{"compound": "hexagonal Cu3Ni2Y", "space_group": "P6/mmm", "method": "r2SCAN", "plasma energy [eV]": 4.1, "root mean square Fermi speed [×10⁶ m/s]": 0.54, "states of both spins at Fermi level [per eV per atom]": 0.31, "electron phonon coupling lambda": 0.14, "transport electron phonon coupling": 0.13, "phonon energy below which half of the transport coupling lies [meV]": 16}
{"compound": "rhombohedral ordered Mg0.2Cd0.8Te", "space_group": "R3m", "system": "holes", "method": "HSE06+SOC", "Seebeck coefficient at 900 K (doping 1e+18 per cm³) [μV/K]": 602, "Seebeck coefficient at 900 K (doping 1e+19 per cm³) [μV/K]": 405, "Seebeck coefficient at 900 K (doping 1e+20 per cm³) [μV/K]": 219, "Seebeck coefficient at 900 K (doping 1e+21 per cm³) [μV/K]": 84}
{"compound": "rhombohedral InMg2SbO6", "space_group": "R3", "system": "at 600 K", "method": "r2SCAN", "lattice thermal conductivity [W/(m K)]": 5.3, "isotopically pure lattice thermal conductivity [W/(m K)]": 5.3, "lattice thermal conductivity in 100 nm grains [W/(m K)]": 3.7, "lattice thermal diffusivity [mm²/s]": 1.5, "isochoric heat capacity [MJ/(m³ K)]": 3.41, "heat capacity weighted anharmonic linewidth percent of frequency": 2.7}
{"compound": "tetragonal ScCuBa2O4", "space_group": "P4/mmm", "method": "r2SCAN", "highest phonon frequency [cm-1]": 745, "highest longitudinal phonon frequency at gamma [cm-1]": 728, "mean phonon frequency [cm-1]": 263, "Debye temperature of the mean phonon frequency [K]": 505, "widest phonon gap [cm-1]": 32, "zero point energy [meV/atom]": 48.9}
{"compound": "orthorhombic NbAu3Te2Se2", "space_group": "Cmm2", "method": "HSE06+SOC", "undoped Seebeck coefficient with scattering by density of states (900 K) [μV/K]": 799}
{"compound": "Li2O2", "space_group": "Pnma", "system": "electrons", "method": "HSE06+SOC", "Seebeck coefficient at 900 K (doping 1e+18 per cm³) [μV/K]": -832, "Seebeck coefficient at 900 K (doping 1e+19 per cm³) [μV/K]": -634, "Seebeck coefficient at 900 K (doping 1e+20 per cm³) [μV/K]": -435, "Seebeck coefficient at 900 K (doping 1e+21 per cm³) [μV/K]": -238}
{"compound": "plumboselite (Pb3O2(SeO3))", "space_group": "Cmc21", "method": "r²SCAN+rVV10", "rms displacement along one axis at 0 K (Pb) [Å]": 0.036, "rms displacement along one axis at 0 K (Se) [Å]": 0.041, "rms displacement along one axis at 0 K (O) [Å]": 0.066}
{"compound": "CsH2PO2", "space_group": "Pnma", "system": "electrons", "method": "r²SCAN+SOC", "Seebeck coefficient at 900 K (doping 1e+18 per cm³) [μV/K]": -746, "Seebeck coefficient at 900 K (doping 1e+19 per cm³) [μV/K]": -548, "Seebeck coefficient at 900 K (doping 1e+20 per cm³) [μV/K]": -350, "Seebeck coefficient at 900 K (doping 1e+21 per cm³) [μV/K]": -158}
{"compound": "K4Be3O5", "space_group": "C2/c", "method": "r2SCAN", "static dielectric constant": 7.8}
{"compound": "Ca3Ni7B2", "space_group": "R-3m", "system": "electrons", "method": "r²SCAN+SOC", "remark": "The undoped crystal's own electrons and holes change the coefficient by 10 μV/K or more up to 10²¹ per cm³ at 300 K, up to 10²¹ at 600 K and up to 10²¹ at 900 K, and the second set's often at heavier doping and lower temperature too. Those values hang on the overlap, and on giving electrons and holes the same relaxation time. r2SCAN can close a real gap. HSE06 gives these bands no gap", "highest power factor over relaxation time (300 K) [×10¹⁰ W/(m K² s)]": 9.0, "highest power factor over relaxation time (600 K) [×10¹⁰ W/(m K² s)]": 13, "highest power factor over relaxation time (900 K) [×10¹⁰ W/(m K² s)]": 8.7}
{"compound": "Y2Ti4O11", "space_group": "C2/c", "system": "electrons", "method": "HSE06+SOC", "remark": "The electrons are so heavy that they may hop rather than move in bands, which the calculation assumes", "Seebeck coefficient at 600 K (doping 1e+18 per cm³) [μV/K]": -792, "Seebeck coefficient at 600 K (doping 1e+19 per cm³) [μV/K]": -594, "Seebeck coefficient at 600 K (doping 1e+20 per cm³) [μV/K]": -395, "Seebeck coefficient at 600 K (doping 1e+21 per cm³) [μV/K]": -197}
{"compound": "monoclinic C4H8Cl2NpO3", "space_group": "C2/c", "method": "r²SCAN+rVV10 and HSE06", "static dielectric constant": 5.3}
{"compound": "monoclinic nickel diphosphide", "method": "r²SCAN+SOC", "remark": "The undoped crystal's own electrons and holes change the coefficient by 10 μV/K or more up to 10¹⁹ per cm³ at 600 K and up to 10²⁰ at 900 K, and the second set's often at heavier doping and lower temperature too. Those values, of which some even have their sign reversed, hang on the gap, and on giving electrons and holes the same relaxation time. r2SCAN usually makes a gap too narrow", "undoped Seebeck coefficient (300 K) [μV/K]": -362, "undoped Seebeck coefficient (600 K) [μV/K]": -225, "undoped Seebeck coefficient (900 K) [μV/K]": -176}
{"compound": "monoclinic HoSr2SbO6", "space_group": "P21/c", "method": "r2SCAN", "remark": "without LO-TO splitting", "highest zone-center phonon frequency [cm-1]": 751}
{"compound": "monoclinic diantimony trisulfide (Sb2S3)", "space_group": "C2/m", "system": "holes", "method": "HSE06+SOC", "Seebeck coefficient at 300 K (doping 1e+18 per cm³) [μV/K]": 528, "Seebeck coefficient at 300 K (doping 1e+19 per cm³) [μV/K]": 331, "Seebeck coefficient at 300 K (doping 1e+20 per cm³) [μV/K]": 149, "Seebeck coefficient at 300 K (doping 1e+21 per cm³) [μV/K]": 53}
{"compound": "orthorhombic ZrCoCuS4", "space_group": "Imma", "system": "negative charge carriers (e⁻)", "method": "r²SCAN+SOC", "remark": "The undoped crystal's own electrons and holes change the coefficient by 10 μV/K or more up to 10¹⁸ per cm³ at 300 K, up to 10²⁰ at 600 K and up to 10²⁰ at 900 K, and the second set's often at heavier doping and lower temperature too. Those values hang on the gap, and on giving electrons and holes the same relaxation time. r2SCAN usually makes a gap too narrow", "highest power factor over relaxation time (with a coefficient of at least 100 microvolt per K, 300 K) [×10¹⁰ W/(m K² s)]": 15}
{"compound": "tetragonal Bi2Ca2Sr2O", "space_group": "I4/mmm", "method": "HSE06+SOC", "undoped conductivity over relaxation time (a, 600 K) [×10¹⁸ per Ω m s]": 0.0028, "undoped conductivity over relaxation time (a, 900 K) [×10¹⁸ per Ω m s]": 0.058, "undoped conductivity over relaxation time (c, 600 K) [×10¹⁸ per Ω m s]": 0.00045, "undoped conductivity over relaxation time (c, 900 K) [×10¹⁸ per Ω m s]": 0.011}
{"compound": "monoclinic TlCs5Cl6", "space_group": "C2/m", "method": "r²SCAN+rVV10", "mean on site force constant (Cs) [N/m]": 31, "mean on site force constant (Tl) [N/m]": 20, "mean on site force constant (Cl) [N/m]": 27}
{"compound": "Sc5Ge4", "space_group": "Pnma", "system": "at 300 K", "method": "r2SCAN", "remark": "metallic, and in good metals electrons carry most of the heat; the lattice part leaves out scattering by electrons, so may be too high", "electronic thermal conductivity by Wiedemann Franz at 300 K (PBEsol) [W/(m K)]": 4.6, "lattice thermal conductivity (a) [W/(m K)]": 2.5, "lattice thermal conductivity (b) [W/(m K)]": 2.6, "lattice thermal conductivity (c) [W/(m K)]": 2.5}
{"compound": "Sc4Zr3O12", "space_group": "P1", "method": "r2SCAN", "remark": "signs depend on the cell's orientation", "piezoelectric strain coefficient (d31) [pC/N]": -0.1, "piezoelectric strain coefficient (d32) [pC/N]": 0.1, "piezoelectric strain coefficient (d33) [pC/N]": 0.3, "piezoelectric strain coefficient (d34) [pC/N]": -0.1, "piezoelectric strain coefficient (d35) [pC/N]": -0.4, "piezoelectric strain coefficient (d36) [pC/N]": 0.1}
{"compound": "zinc-blende cadmium(II) telluride", "space_group": "F-43m", "system": "negative charge carriers (e⁻)", "method": "PBEsol on HSE06 bands+SOC", "drift mobility at 300 K [cm²/(V s)]": 1600, "weighted mobility at 300 K [cm²/(V s)]": 50, "diffusion coefficient at 300 K [cm²/s]": 41, "momentum relaxation time at 300 K [fs]": 99, "acoustic branches share of resistance to nearest 5 percent": 0.00, "conductivity mass at 300 K [m_e]": 0.11}
{"compound": "monoclinic GaMnBaF7", "space_group": "C2/c", "method": "r²SCAN+U and HSE06", "highest polar longitudinal frequency [cm-1]": 567}
{"compound": "orthorhombic Cu2Ca3O5", "space_group": "Immm", "method": "r2SCAN", "isochoric specific heat at 298 K [J/(g K)]": 0.631}
{"compound": "SrAlO(BO3)", "space_group": "Pccn", "system": "holes", "method": "HSE06+SOC", "remark": "The holes are so heavy that they may hop rather than move in bands, which the calculation assumes", "Seebeck coefficient at 900 K (doping 1e+18 per cm³) [μV/K]": 817, "Seebeck coefficient at 900 K (doping 1e+19 per cm³) [μV/K]": 619, "Seebeck coefficient at 900 K (doping 1e+20 per cm³) [μV/K]": 420, "Seebeck coefficient at 900 K (doping 1e+21 per cm³) [μV/K]": 219}